DFT results

[r²SCAN+D3(BJ)-ATM] Zr3TaC4 in Pm-3m, No. 221: electronic DOS in a window of about ±0.4 eV centered on the Fermi energy = 0.193 states/eV per atom, shear modulus (VRH average) = 196.8 GPa, polycrystalline Young's modulus (Hill) = 471.9 GPa, Poisson's ratio ν_H in the Hill approximation = 0.199, polycrystalline P-wave velocity = 7.893 km s⁻¹, shear sound speed (polycrystalline) = 4.837 km s⁻¹
[r²SCAN] NbWMo in P3m1, Ag substituting for Mo, 11.1% Ag: electronic DOS in a window of about ±0.4 eV centered on the Fermi energy = 0.603 states/eV per atom
[PBEsol+D3(BJ)] AuSb2 in Pa-3, As substituting for Sb, 1 in 16: electronic DOS in a window of about ±0.4 eV centered on the Fermi energy = 0.402 states/eV per atom
[PBE] LiCuZr4S8 in I-4m2, No. 119: electronic DOS in a window of about ±0.4 eV centered on the Fermi energy = 0.384 states/eV per atom
[PBEsol] NiCuAl in P3m1, No. 156, neutral nickel-on-copper antisite, 27-site supercell: electronic DOS in a window of about ±0.4 eV centered on the Fermi energy = 0.601 states/eV per atom
[PBE] Zr4CN3 in R-3m: electronic DOS in a window of about ±0.4 eV centered on the Fermi energy = 0.291 states/eV per atom
[LDA] NiAs-type SnCu in P63/mmc, neutral Sn vacancy, 32-atom cell: electronic DOS in a window of about ±0.4 eV centered on the Fermi energy = 0.329 states/eV per atom
[PBE] Cr3Fe3Ir2 in P-6m2, No. 187: electronic DOS in a window of about ±0.4 eV centered on the Fermi energy = 1.015 states/eV per atom
[r²SCAN] Co4HfZrSi4 in P4/mmm: electronic DOS in a window of about ±0.4 eV centered on the Fermi energy = 0.490 states/eV per atom
[LAK] In3P2As in P-3m1, No. 164: electronic DOS in a window of about ±0.4 eV centered on the Fermi energy = 0.393 states/eV per atom
[vdW-DF-cx] Sn2Mo2S7Se in Pm, No. 6, neutral selenium-on-molybdenum antisite (next to 6 S), 24-site supercell: electronic DOS in a window of about ±0.4 eV centered on the Fermi energy = 0.323 states/eV per atom
[PBE] ZrMoN2 in P-6m2: electronic DOS in a window of about ±0.4 eV centered on the Fermi energy = 0.427 states/eV per atom
[PBE] C15 NbCr2 in Fd-3m, No. 227, tantalum-for-niobium substitution, 12.5% Ta-doped (remark: doubtful): electronic DOS in a window of about ±0.4 eV centered on the Fermi energy = 0.999 states/eV per atom
[PBE] OsAgS3 in R3c, No. 161, iridium-for-osmium substitution, on 1 of 6 sublattice sites: electronic DOS in a window of about ±0.4 eV centered on the Fermi energy = 0.683 states/eV per atom
[r²SCAN] BaCuO2 in Cmcm, N substituting for O (6-fold site), 12.5% N: electronic DOS in a window of about ±0.4 eV centered on the Fermi energy = 0.294 states/eV per atom
[r²SCAN] B13C2 in R-3m, No. 166: electronic DOS in a window of about ±0.4 eV centered on the Fermi energy = 0.196 states/eV per atom